Simulation summary

Sn on In's site with added H near the interface of amorphous HfO2 on amorphous In2O3, 3.0 Å into the amorphous In2O3 from interface 1; r2SCAN meta-GGA (remark: one site in one model; not checked against measurements); binding energy (positive if bound) relative to interstitial H 4.9 Å into the amorphous In2O3 (Fermi level at mid-gap of amorphous In2O3) -0.23 eV; binding energy (positive if bound) relative to interstitial H 4.9 Å into the amorphous In2O3 (Fermi level at the CBM of amorphous In2O3) -0.23 eV
InGaZnO4 in the amorphous state, O atom (bonded to 2 Ga and 1 Zn at 1.85 to 1.96 Å), pristine, quenched model 5; r2SCAN with semicore states (remark: such values missed their lab check; a learned potential made the glass); quadrupole coupling C_Q of ¹⁷O 5.92 MHz
sphalerite-structure GaN:Dy (25 at.% of cations), 0 GPa, Ga36Dy12N48 quasirandom supercell, single configuration; r2SCAN meta-GGA (remark: not checked against measurements); energy relative to the wurtzite phase 73.3 meV per formula unit
the aqueous cleavage of the Si-N bond of Si(NHSiH3)3-NH2 (a cluster model of silicon nitride) by HCl, 3 further explicit waters, etchant at 1 mol/L, its parts already together, associative path; LC-ωPBE-D3(BJ)/SMD//B3LYP-D4 (remark: this method missed its lab check); Gibbs energy of the reactant complex relative to the separated reactants (25 °C) -38.3 kJ/mol; Gibbs energy of the first transition state relative to the separated reactants (Si-Cl forms, 25 °C) 10.6 kJ/mol; Gibbs energy of the intermediate relative to the separated reactants (adduct, 25 °C) -5.2 kJ/mol; Gibbs energy of the second transition state relative to the separated reactants (Si-N breaks, 25 °C) 21.9 kJ/mol; Gibbs energy of the product complex relative to the separated reactants (25 °C) -4.4 kJ/mol
reaction Ru(chd)(CO)3(g) + 3 [Al(N(CH3)2)3]2(g) → RuAl6(s) + chd(g) + 9 HN(CH3)2(g) + 9 CH3NCH2(g) + 3 CO(g), chd: 1,3-cyclohexadiene; ωB97M(2) with measured sublimation enthalpies and rev-vdW-DF2's formation energy of the solid (remark: the same calculation in ωB97M-V missed its lab check); reaction enthalpy at 298 K 21.83 eV
reaction H2* → 2 H* on Ni/Si-terminated NiSi(111) precovered with 2.6 Si per nm², in-plane cell area 1.16 nm²; rev-vdW-DF2 (remark: not checked against measurements); reaction energy (each species adsorbed separately) -0.62 eV
CHCC(C)CC(ads) → CCCC(ads) + CHC(ads) on Ru(10-11); r2SCAN+rVV10//rev-vdW-DF2 (remark: the same calculation in rev-vdW-DF2 missed its lab check); activation barrier from the adsorbed reactant 1.00 eV
(111)-oriented germanium in which every top surface atom carries one H atom, etch step (*Ge)GeF3 + HF(g) → *GeH + GeF4(g) (HF breaking the last Ge-Ge back bond; once the site has reacted with 2 HF), simulation cell of 1.25 nm²; r2SCAN+rVV10 (remark: not checked against measurements; may include the relief of strain in an etched pit; other bonds change too; the product probably lies well above its usual form); reaction energy (from the separated reactants to the separated products) 1.37 eV
Ge (Fd-3m) with C on 1.56% of the Ge sites (6.8×10²⁰ cm⁻³), periodic array of neutral dopants, at the undoped r2SCAN lattice, no spin-orbit coupling, conduction band edge taken at L; HSE06 on r2SCAN geometries (remark: not checked against measurements); dopant scattering potential for electrons (rms matrix element times cell volume, between states 0.96 Å⁻¹ apart and 0.02 eV from the band edge) 210 eV Å³
a-Si3N4 slab terminated by NH2 (4.3 nm⁻²) and NH (4.3 nm⁻²), reaction N-H* + MoO2Cl2 → N-MoO2Cl* + HCl at a full inhibitor layer of CF3C2H4SH (bound by CF3C2H4SH + NH2* → C3H4SF3* + NH3; 3.4 per nm²), less one molecule per cell,, 1.16 nm² surface unit cell, gas-phase pressure of 10 Pa; transition-state theory on HSE06-D3(BJ)//r2SCAN+rVV10 (remark: not checked against measurements; a lower path may exist; its edge-sharing tetrahedra may be unusually reactive; one patch of a glass that a learned potential made; the reference layer relaxed to a lower form; the slab has a lower form; with estimated vibrations); log10 of the net rate per site in s⁻¹, ignoring competing reactions (250 °C) -0.8; log10 of the net rate per site in s⁻¹, ignoring competing reactions (400 °C) -0.8; log10 of the net rate per site in s⁻¹, ignoring competing reactions (550 °C) -0.8
the gas-phase dissociative ionization e⁻ + MoF2Cl → MoF2⁺ + Cl + 2 e⁻; ωB97M-V//ωB97X-D3(BJ) (remark: not checked against measurements); thermochemical threshold energy at 0 K 12.84 eV
Ga2O3 in the amorphous state, O atom (neighbours Ga at 1.87 Å (which has 4 O), Ga at 1.98 Å (5 O), Ga at 2.10 Å (6 O); 3.21 Å from the defect) at an O vacancy (charge +1; the missing O was bonded to 3 Ga; nearest metals Ga at 1.9 Å, Ga at 2.4 Å, Ga at 3.0 Å, Ga at 3.2 Å and Ga at 3.7 Å); r2SCAN meta-GGA (remark: a learned potential made the glass; this form is never the stable one in HSE06); net s spin on the atom (in its PAW sphere) 0.006 electrons; net p spin on the atom (in its PAW sphere) 0.043 electrons